Computed values

Task: estimate the HSE06 result for a P$_{\mathrm{O}}$ center (site 7 of 8) in LaCuW$_{2}$O$_{8}$ in P$\bar{1}$ (1 in 16).
Answer: cell length a 7.149 angstrom, unit-cell edge length b 7.562 angstrom, unit-cell edge length c 7.660 angstrom, d$_{avg}$ (doped site to nearest atom) 2.166 angstrom and volume change per atom 3.866 %